Computed values

Compound & Space group & System & Method & Remark & Result \\
\hline
BaCuGe3 & - & (100) film, about 9 Å thick (on the ordered crystal's own axes), with Pt for the outermost Cu & HSE06 & - & calculated band gap E$_g$ 0.0 eV \\
trigonal Ca$_2$CuNi$_3$Si$_2$ (11$\bar{2}$0) & No. 156 & 7.9 Å film & HSE12s & doubtful: it includes the strain energy of another functional's geometry & E$_{surf}$ 1.4 J/m² \\
monoclinic CaLa$_2$Ru (1 0 0) & No. 12 & 12.6 Å film & HSE06 & - & mean density of states in a window of roughly ±0.2 eV centred on E$_F$ 0.514 states/eV per atom \\
hexagonal N$_2$NbTa & No. 189 & - & r²SCAN+SOC & - & mean density of states in a window of roughly ±0.4 eV centred on E$_F$ 0.058 states/eV per atom \\
TiVO4 & Pmma & (110) surface, 4.0 Å film & WC & - & work function Φ 4.2 eV \\
CuBC4N4 & P-43m & Sc substituting for Cu, 1 in 4 & HSE06 & - & calculated widest DOS gap near the Fermi level E$_F$ 3.192 eV; calculated gap between the highest occupied and lowest unoccupied levels 0.924 eV; total magnetization of the cell 2 Bohr magnetons; highest spin magnetic moment among all atomic sites 0.616 Bohr magnetons \\
rhombohedral Co$_3$Fe$_4$Mn & No. 166 & $\mathrm{Cr_{Mn}}$ center, 1 in 4 & r²SCAN & - & mean density of states in a window of roughly ±0.4 eV centred on E$_F$ 0.448 states/eV per atom; spin polarization near E$_F$ -7.59 %; total magnetization of the cell 73.3 Bohr magnetons; highest spin magnetic moment among all atomic sites 3.303 Bohr magnetons \\
Lu5Sn3O & Fmmm & neutral Lu vacancy (site 1 of 3), 36-atom cell, from the pure elements & r²SCAN+rVV10 & - & E$_{form}$ 1.9 eV \\
monoclinic Hf$_2$Te$_8$TiZr & No. 12 & two-dimensional crystal, 1 layer & rVV10 & - & work function Φ 4.9 eV \\
Mn2Sc2CSi2 & No. 139 & - & r²SCAN+rVV10 & - & magnetization M 1.1 μB/atom \\
Au3Cu2 & - & (001) film, about 13 Å thick ({111} on the underlying tetragonal axes), with Pd for the outermost Au & HISS+SOC & - & calculated band gap E$_g$ 0.0 eV \\
triclinic Hf$_4$S$_3$Se$_3$Te$_2$ & No. 1 & - & r²SCAN & - & mean density of states in a window of roughly ±0.4 eV centred on E$_F$ 0.147 states/eV per atom \\
Cu3AsSe4 & P-43m & Sb substituting for Se, 1 in 16 & LDA & doubtful: it includes the strain energy of another functional's geometry & substitution energy 0.9 eV \\
tetragonal Pd$_4$Pt$_5$Rh (1 1 0) & No. 123 & 5.8 Å film & HSE06 & doubtful: it includes the strain energy of another functional's geometry & E$_{surf}$ 1.9 J/m² \\
Ta4NbFe & C2/m & - & PET-OMat-S (machine-learned potential) & - & ΔE$_f$ 0.0 eV/atom \\
Co3NiGe8 & C2 & neutral Ge vacancy (site 2 of 4), 36-atom cell, from the pure elements & GGA-PBEsol & - & E$_{form}$ 1.9 eV \\
monoclinic Ga$_5$MgPt$_4$ & No. 8 & - & GGA-PBEsol & - & mean density of states in a window of roughly ±0.4 eV centred on E$_F$ 0.266 states/eV per atom; mixing energy relative to Pt$_2$Mg$_3$ and Pt$_2$Ga$_3$ in the P$\bar{3}$m1 structure -36.79 meV atom⁻¹ \\
triclinic Li$_2$Mo$_2$O$_{10}$U & No. 2 & - & HSE06 & - & calculated widest DOS gap near the Fermi level E$_F$ 4.631 eV; calculated gap between the highest occupied and lowest unoccupied levels 4.631 eV \\
monoclinic Si$_2$C (disilicon carbide) & No. 8 & - & r²SCAN & - & lattice constant a 14.69 Å; lattice parameter b 3.272 Å; lattice constant c 7.292 Å \\
monoclinic Ag$_5$Al$_7$ & No. 6 & - & PBEsol+D3(BJ) & - & mean density of states in a window of roughly ±0.4 eV centred on E$_F$ 0.325 states/eV per atom \\
tetragonal Cr$_3$Mn$_4$ & No. 139 & - & MEAM (force field) & - & lowest zone-center optical phonon frequency (negative if imaginary) 104.0 1/cm \\
monoclinic InN$_6$Sc$_3$Y$_2$ & No. 5 & $\mathrm{As_{N}}$ center (site 1 of 3), 1 in 18 & DSH & - & calculated widest DOS gap near the Fermi level E$_F$ 1.510 eV; calculated gap between the highest occupied and lowest unoccupied levels 1.510 eV \\
orthorhombic AgAl$_2$SiSr (1 0 0) & No. 44 & 6.3 Å film & HSE06 & - & work function Φ 3.8 eV \\
LaRhAsF & P4/nmm & (101) surface, 10.9 Å film & r²SCAN+SOC & - & work function Φ 2.5 eV \\